DFT results

Formula; Symmetry; Case; Method; Result
PtPdGeSi; Pm; +2% uniaxial strain along [001]; GGA-PBEsol; "DOS near EF (about ±0.2 eV) 0.270 states/eV per atom; strain-induced change in total energy 2.743 meV/atom; longitudinal stress in uniaxial tension (+) or compression (−) 2.711 GPa"
NbS2; R-3m; -2% uniaxial strain along [11-20]; SCAN+rVV10; "DOS near EF (about ±0.2 eV) 0.568 states/eV per atom; mean Fermi velocity ⟨vF⟩ 4.643 10⁵ m/s"